Computed values

With r2SCAN with HSE06's shift, we obtain for amorphous 50SiO2–34BaO–16ZrO2 (mol%) (remark: a learned potential made the glass) a calculated Tauc band gap of 5.80 eV and a real part of the refractive index at 633 nm of 1.712.